The reaction PH2* → PH* + H* (decomposition of an adsorbed fragment; the group's H moves to a surface Ge atom that is two bonds from its site, and its P atom bonds to a surface Ge atom that is two bonds from its site) at the two atoms of one dimer (Ge-PH2 and Ge-H) on otherwise clean Ge(001)-2×1, strained by +1.5% in its plane (2.64 nm² cell) was studied in rev-vdW-DF2//r²SCAN+rVV10 (remark: r2SCAN+rVV10 missed its lab check on barriers; a state with two lone dangling bonds may have a lower, spin-polarized form; a structure isn't fully relaxed; its electronic state is in doubt; the path was followed in a higher electronic state), where its activation energy barrier (E_a) equals 1.42 eV and its energy barrier of the reverse step equals 0.74 eV.
The etch step (*O)2SiF2 + HF(g) + NH3(g) → (*O)SiF3 + *OH + NH3(g) (HF breaking the Si-O back bond, with NH3 as the proton's relay; once the site has reacted with 1 HF) on (101) surface of α-cristobalite SiO2 with 4.9 fluorine atoms per square nanometer (1.63 nm² cell) was studied in rev-vdW-DF2//r²SCAN+rVV10 (remark: r2SCAN+rVV10 missed its lab check on barriers; a barrierless path may exist; a higher saddle may lie on the way; the saddle covers only a later part of the step), where its activation energy relative to the start of the reaction path equals 0.12 eV, its transition-state energy relative to the separated reactants equals -1.06 eV and its overall reaction barrier, taken as the greatest climb from any state to a later one on the energy profile including desorption equals 0.89 eV.
The reaction Si-H* + WCl5 → Si-WCl4* + HCl (ligand exchange on a hydrogen-ended surface) on hydrogen-passivated Si(100)-2×1 surface with one H bonded to each dimer Si atom (1.18 nm² cell) was studied in HSE06-D3(BJ)//r²SCAN+rVV10 (remark: not checked against measurements), where its energy barrier relative to the adsorbed reactants equals 0.98 eV, its transition-state energy relative to the separated reactants equals -0.08 eV, its transition-state energy relative to the adsorbed products equals 0.42 eV and its overall barrier for reaction and desorption, taken as the largest uphill energy difference from any earlier to any later state equals 0.98 eV.